Simulation summary

HSE06-D3(BJ)//r2SCAN+rVV10 with a CCSD(T) cluster correction gives the etch step (*O)2Si(CH3)2 + H2O(g) → (*O)2Si(CH3)(OH) + CH4(g) (H2O replacing CH3) on amorphous SiO₂ slab with 4.1 Si-bound CH₃ groups per nm² of surface (at the Si atom initially bonded to two O (1.64, 1.65 Å) and two C (1.84, 1.85 Å), 1.85 Å bond cleaved, 1.45 nm² surface cell) (remark: not checked against measurements; one patch of a glass that a learned potential made; one site of one small amorphous model) an adsorption energy E_ads before reaction (negative = exothermic) of -0.39 eV.